crystal, symmetry, system, theory, nearest-neighbor distance of Si on the site nearest the fault plane [Å], dNN(Si) far from the fault [Å]
gallium nitride (GaN), "P6₃mc, no. 186", "substitutional Si on the N site at the (101̄0) IDB*, in the q = -1 charge state", r2SCAN meta-GGA, 2.174, 2.187